Calculated properties

An ordered monolayer of the thiol C7H8S (R-SH → RS* + H*, R = benzyl, H* on a surface anion) on clean rutile SnO2 (110) surface (3.11 molecules/nm², 2 per cell) was studied in optB88-vdW on rev-vdW-DF2 geometries (remark: not checked against measurements; sensitive to the slab's thickness), where its monolayer formation energy per molecule from the uncoated substrate and the vapor (negative values favorable) equals -2.34 eV.
An ordered monolayer of the thiol C4H10S (R-SH → RS* + H*, R = butyl, H* on a surface anion) on unpassivated (010) face of β-Ga2O3 (2.91 molecules/nm², 2 per cell) was studied in optB88-vdW on rev-vdW-DF2 geometries (remark: not checked against measurements; the uncoated surface has a lower, rebuilt form), where its monolayer formation energy per molecule from the uncoated substrate and the vapor (negative values favorable) equals -2.72 eV.
An ordered monolayer of the thiol C7H8S (R-SH → RS* + H*, R = benzyl, H* on a surface anion) on bare (10-10)-oriented GaN surface (4.06 molecules/nm², 2 per cell) was studied in BEEF-vdW on rev-vdW-DF2 geometries (remark: not checked against measurements), where its monolayer formation energy per molecule from the uncoated substrate and the vapor (negative values favorable) equals -2.73 eV.
Within r²SCAN+rVV10 on rev-vdW-DF2 geometries, an ordered monolayer of the phosphonic acid C8H19O3P (R-PO(OH)2 → RPO3H* + H*, R = octyl, H* on a surface anion) on clean alpha-Al2O3 (1-102) (2.74 molecules/nm², 2 per cell) (remark: not checked against measurements; protons moved, so the layer isn't quite the equation's product) is found to have a monolayer formation energy per molecule from the uncoated substrate and the vapor (negative values favorable) of -4.84 eV.
An ordered monolayer of the amine C6H7N (R-NH2 → RNH2*, R = phenyl) on bare Pd(111) (5.09 molecules per nm², 2 per cell) was studied in r²SCAN+rVV10 on rev-vdW-DF2 geometries (remark: not checked against measurements; r2SCAN+rVV10's magnetism here may be an artefact; not every molecule is bonded to the surface; without spin, though the layer may be magnetic), where its monolayer formation energy per molecule from the uncoated substrate and the vapor (negative values favorable) equals -1.14 eV.
An ordered monolayer of the alkyne C10H18 (R-C≡CH → RCC* + ½ H2, R = octyl) on clean Pt(111) single-crystal surface (5 molecules/nm², 1 per cell) was studied in rev-vdW-DF2 (remark: not checked against measurements), where its monolayer formation energy per molecule from the uncoated substrate and the vapor (negative values favorable) equals -1.83 eV, its grafting energy per unit area from the vapour onto the ungrafted surface (negative = favourable) equals -9.1 eV/nm² and its Φ_bare equals 5.99 eV.
An ordered monolayer of the phosphonic acid C6H7O3P (R-PO(OH)2 → RPO3H* + ½ H2, R = phenyl) on bare CoSi2(111), ending in a Si-Co-Si trilayer (4.1 molecules per nm², 2 per cell) was studied in r²SCAN+rVV10 on rev-vdW-DF2 geometries (remark: not checked against measurements; a proton has passed between the heads, so the equation gives their average form; includes a rearrangement of the surface), where its monolayer formation energy per molecule from the uncoated substrate and the vapor (negative values favorable) equals -2.73 eV.
An ordered monolayer of the thiol C6H5F9S (R-SH → RS* + ½ H2, R = 1H,1H,2H,2H-perfluorohexyl) on bare Ru(0001) (2.27 molecules per nm², 1 per cell) was studied in BEEF-vdW on rev-vdW-DF2 geometries (remark: not checked against measurements), where its monolayer formation energy per molecule from the uncoated substrate and the vapor (negative values favorable) equals -2.17 eV and its Φ_bare equals 5.23 eV.
An ordered monolayer of the thiol C12H23F3S (R-SH → RS* + H*, R = 12,12,12-trifluorododecyl, H* on a surface anion) on bare AlN(10-10) (3.24 molecules per nm², 1 per cell) was studied in rev-vdW-DF2 (remark: not checked against measurements), where its monolayer formation energy per molecule from the uncoated substrate and the vapor (negative values favorable) equals -3.99 eV and its grafting energy per unit area from the vapour onto the ungrafted surface (negative = favourable) equals -12.9 eV/nm².
Within r²SCAN+rVV10 on rev-vdW-DF2 geometries, an ordered monolayer of the phosphonic acid C6H6F9O3P (R-PO(OH)2 → RPO3H* + H*, R = 1H,1H,2H,2H-perfluorohexyl, H* on a surface anion) on bare monoclinic HfO2(001) (2.53 molecules per nm², 2 per cell) (remark: not checked against measurements; the surface may rebuild to a lower form; protons moved, so the layer isn't quite the equation's product; includes a rearrangement of the surface) is found to have a monolayer formation energy per molecule from the uncoated substrate and the vapor (negative values favorable) of -4.84 eV.
Within r²SCAN+rVV10 on rev-vdW-DF2 geometries, an ordered monolayer of the thiol C18H38S (R-SH → RS* + ½ H2, R = octadecyl) on clean Ni(111) single-crystal surface (3.85 molecules/nm², 1 per cell) (remark: not checked against measurements) is found to have a monolayer formation energy per molecule from the uncoated substrate and the vapor (negative values favorable) of -3.22 eV and a Φ_bare of 5.00 eV.
Within r²SCAN+rVV10 on rev-vdW-DF2 geometries, an ordered monolayer of the phosphonic acid C8H19O3P (R-PO(OH)2 → RPO3* + H2, R = octyl) on clean Ag(111) single-crystal surface (3.47 molecules/nm², 1 per cell) (remark: not checked against measurements) is found to have a monolayer formation energy per molecule from the uncoated substrate and the vapor (negative values favorable) of -0.79 eV and a Φ_bare of 4.51 eV.
An ordered monolayer of the carboxylic acid C9H18O2 (R-COOH → RCOO* + ½ H2, R = octyl) on unpassivated θ-TaN(0001), Ta-terminated (3.84 molecules/nm², 2 per cell) was studied in rev-vdW-DF2 (remark: not checked against measurements; the uncoated surface has a lower, rebuilt form; a carboxylate has bent over, and binds through its carbon too), where its monolayer formation energy per molecule from the uncoated substrate and the vapor (negative values favorable) equals -3.83 eV and its grafting energy per unit area from the vapour onto the ungrafted surface (negative = favourable) equals -14.7 eV/nm².
Within r²SCAN+rVV10 on rev-vdW-DF2 geometries, an ordered monolayer of the amine C4H11N (R-NH2 → RNH2*, R = butyl) on bare WC(0001), ending in W (3.9 molecules per nm², 2 per cell) (remark: not checked against measurements) is found to have a monolayer formation energy per molecule from the uncoated substrate and the vapor (negative values favorable) of -1.50 eV and a Φ_bare of 5.15 eV.
Within BEEF-vdW on rev-vdW-DF2 geometries, an ordered monolayer of the carboxylic acid C19H38O2 (R-COOH → RCOO* + H*, R = octadecyl, H* on a surface anion) on clean rutile TiO2 (110) surface (5.23 molecules/nm², 2 per cell) (remark: not checked against measurements; sensitive to the slab's thickness; not every molecule is bonded to the surface; protons moved, so the layer isn't quite the equation's product) is found to have a monolayer formation energy per molecule from the uncoated substrate and the vapor (negative values favorable) of -2.10 eV.
Within optB88-vdW on rev-vdW-DF2 geometries, an ordered monolayer of the sulfonic acid C18H38O3S (R-SO3H → RSO3* + H*, R = octadecyl, H* on a surface anion) on bare tetragonal SrTiO3(001), SrO-ended (3.3 molecules/nm², 1 per cell) (remark: not checked against measurements) is found to have a monolayer formation energy per molecule from the uncoated substrate and the vapor (negative values favorable) of -5.04 eV.